Simulation summary

According to HSEsol, a neutral yttrium-on-scandium antisite defect in Y3Sc2 intermetallic (space group R-3m) (cell size N_atoms = 35) has a DOS near E_F (about ±0.4 eV) of 1.310 states/eV per atom. At the MACE-MPA-0 (machine-learned potential) level, the (110) surface of MnCo3B2 (space group Fmm2) (3.6 Å film) shows a surface energy per unit area of 2.40 J/m^2. According to PET-OMat-S+D3(BJ) (machine-learned potential), a sheet of STeW (space group Pm) (1L nanosheet) has a cleavage energy E_cl of 0.58 J/m^2. At the EAM (force field) level, a (10-11)-oriented surface of Co2Ag intermetallic (space group P-3m1) (4.5 Å thick film) shows a surface energy per unit area of 1.46 J/m^2. At the LDA level, a (110)-oriented surface of TiRh2Al3 intermetallic (space group P4/mmm) (8.3 Å thick film) shows a work function φ of 4.73 eV. At the rev-vdW-DF2 level, a (110) film of Mg2AuAg intermetallic (slab thickness of about 9 Å) shows a work function φ of 4.27 eV. At the SOGGA level, P substituting for S (site 2 of 2) in Cd5OS4 (space group I-4m2) (1 in 12) shows a calculated highest occupied to lowest unoccupied eigenvalue gap of 0.000 eV. According to PBEsol, Co3Ni2Ag3 intermetallic (space group Cmmm) has a shear modulus (VRH average) of 65.59 GPa, an E_VRH of 174.9 GPa, a highest Γ-point phonon frequency of the simulation cell of 260.7 cm^-1, a Voigt-Reuss-Hill Poisson ratio ν_VRH of 0.333, a longitudinal sound speed in the polycrystalline material of 5.114 km/s and an aggregate shear-wave velocity V_S of 2.558 km/s.